Simulation summary

crystal, system, functional, remark, "work function shift ΔΦ on coating (vacuum-level step, excluding band bending) [eV]"
pristine (001) facet of monoclinic-phase HfO2, "ordered monolayer of the phosphonic acid C8H19O3P (R-PO(OH)2 → RPO3H* + H*, R = octyl, H* on a surface anion), 2.53 × 10¹⁴ molecules/cm², 2 per cell", BEEF-vdW on rev-vdW-DF2 geometries, "this kind of calculation missed its lab check; such changes were mostly too negative; protons moved, so the layer isn't quite the equation's product; includes a rearrangement of the surface", -1.99